DFT results

Sc2TaNbO8 (P2) by r²SCAN -> energy of formation -3.43 eV per atom
Cu2CdSnS2Se2 (C2) by AM05 -> energy of formation -0.36 eV per atom
Al3 Ta1 Ti2 (Pmmm) by PBEsol -> energy of formation -0.36 eV per atom
Al1 As1 In1 P1 (Pmm2) by PET-OMAD-S (machine-learned potential) -> energy of formation -0.34 eV per atom
Ge1 Hf1 O4 (P21/c) by WC (remark: doubtful: it includes the strain energy of another functional's geometry) -> energy of formation -2.57 eV per atom
B4 In1 P5 (R3m) by SOGGA -> energy of formation -0.20 eV per atom
Se2 Te3 Zn5 (R3m) by r²SCAN+D3(BJ) (remark: doubtful: it includes the strain energy of another functional's geometry) -> energy of formation -0.62 eV per atom
Ge3 N16 Si9 (P1) by PBEsol -> energy of formation -0.95 eV per atom
La3Pb2Ga (P-3m1) by PBEsol -> energy of formation -0.53 eV per atom
Cd2 Pb1 Se1 Te2 (Cm) by r²SCAN -> energy of formation -0.51 eV per atom
Ta2 Ti1 W5 (I4/mmm) by WC (remark: doubtful: it includes the strain energy of another functional's geometry) -> energy of formation -0.07 eV per atom
Ag2 Sc1 Y3 (P4/mmm) by HSE06 (remark: doubtful: it includes the strain energy of another functional's geometry) -> energy of formation -0.20 eV per atom
Bi2 Sb2 Ti1 Zr3 (P3m1) by PBEsol -> energy of formation -0.50 eV per atom
S3 Se5 Sn4 (Cm) by mBEEF -> energy of formation -0.35 eV per atom
Cd1 K2 S4 Sn1 (I-4) by LDA -> energy of formation -0.94 eV per atom
N4 Si2 Sr1 Zn1 (I-4) by PET-MAD-S 1.6 (machine-learned potential) -> energy of formation -1.04 eV per atom